Calculated properties

PBEsol run on TiSiC2 [P63mc], +3% biaxial strain in the (0001) plane (remark: doubtful) finished: directionally averaged hole effective mass (harmonic mean) = 0.942 mₑ
LDA run on W2S3Se, sheet, -1.5% uniaxial strain along a shortest lattice vector finished: directionally averaged hole effective mass (harmonic mean) = 0.438 mₑ, strain energy E_s = 3.298 meV atom⁻¹, uniaxial stress as force per unit width (positive for tension) = -2.363 N/m
AM05 run on wurtzite AlP [P63mc, hexagonal] finished: directionally averaged hole effective mass (harmonic mean) = 0.459 mₑ
PBE run on ScSi2NbO8 [I-4m2, tetragonal] finished: directionally averaged hole effective mass (harmonic mean) = 2.568 mₑ
PBEsol run on Pb2ZrSnO6 [Pmm2], +1.2% biaxial strain in the (010) plane finished: directionally averaged hole effective mass (harmonic mean) = 0.628 mₑ, strain energy E_s = 2.933 meV atom⁻¹, mean in-plane stress (negative in compression) = 2.969 GPa
PBEsol run on GeSi2C3 [P63mc] finished: directionally averaged hole effective mass (harmonic mean) = 0.587 mₑ
LDA run on ordered In0.6Ga0.4P [I-4m2, tetragonal], +2.4% uniaxial strain along [100], other dimensions held finished: directionally averaged hole effective mass (harmonic mean) = 0.150 mₑ, strain energy E_s = 5.392 meV atom⁻¹, σ (uniaxial, tension positive) = 3.063 GPa
PW91 run on LuNbO4 [P-4m2, tetragonal], at 8 GPa finished: directionally averaged hole effective mass (harmonic mean) = 1.372 mₑ